Calculated properties

We ran a collision-limit estimate on CCSD(T)//PBE0-D3(BJ) with Lindemann falloff on the gas-phase reaction CH3NNH → CH3 + NHN (remark: not checked against measurements) and found that its log10 of an upper bound on the rate constant in s⁻¹ (300 °C, in 100 Pa of N2) is -5.5.
We ran ωB97M-V/SMD//B3LYP-D4 with no outer waters and a literature proton hydration energy on the acid ionization [As(H2PO4)(OH)2](aq) ⇌ H⁺(aq) + [As(HPO4)(OH)2]⁻(aq) (ligand, in any protonation state: phosphate) (remark: this method missed its lab check; the method's mean absolute error on like measurements is 4.1 log units) and found that its pKa at 25 °C is 0.4 and its standard Gibbs energy of reaction at 25 °C is 2.1 kJ/mol.
We ran transition-state theory on r2SCAN-D4//PBE0-D3(BJ) with Lindemann falloff on the gas-phase reaction Al(EtCp)(CH3)2 → Al(cyclo[C(CH2CH2)CHCHCHCH])(CH3) + CH4 (remark: the same calculation in ωB97M-V missed its lab check on main-group rates) and found that its log10 of the rate constant in s⁻¹ (300 °C, in 100 Pa of N2) is -5.1.
We ran LAK with a full core hole on r2SCAN geometries on an O atom (neighbours Ga at 1.85 Å (which has 4 O), Zn at 1.95 Å (5 O), Ga at 2.00 Å (5 O)) in amorphous InGaZnO4 (a-InGaZnO4) (no defects, quench #6, broadening = 1 eV, energy calibrated to expt. ZnO peak) (remark: not checked against measurements; a learned potential made the glass) and found that its peak cross-section of the O K-edge absorption (1st of 3 peaks) is 0.88 Mb, its peak cross-section of the O K-edge absorption (2nd of 3 peaks) is 0.93 Mb and its peak cross-section of the O K-edge absorption (3rd of 3 peaks) is 0.46 Mb.